Q: What does HSE06 ΔSCF on r²SCAN geometries give for a Ga atom (neighbours O at 1.82, 1.86, 1.90 and 1.91 Å; nearest metal In at 3.03 Å) in amorphous InGaZnO4 with a low mass density of 5.53 g cm⁻³ (defect-free, quenched sample 4) (remark: not checked against measurements; a learned potential made the glass)?
A: The Ga 2p BE shift vs. mean Ga BE of the defect-free film is 0.23 eV.